DFT results

HSn$_{3}$Zr$_{5}$ (P6$_{3}$/mcm) by r2SCAN => mean atomic volume 20.1 Å³ per atom
Ac$_{2}$CaP$_{2}$ (P4/nmm) by PBEsol, harmonic => lowest Γ-point optical phonon frequency (PBEsol, negative if imaginary) 17 cm⁻¹, highest Γ-point phonon frequency without LO-TO splitting (PBEsol) 257 cm⁻¹, minimum phonon wavenumber over wave vectors that double the unit cell (DFT-PBEsol, negative when imaginary) 8 cm⁻¹, PBEsol frequency of the most unstable phonon mode (negative, or 0 if no mode is unstable) 0 cm⁻¹, PBEsol highest phonon frequency ω$_{max}$ 262 cm⁻¹, average phonon wavenumber in GGA-PBEsol 139 cm⁻¹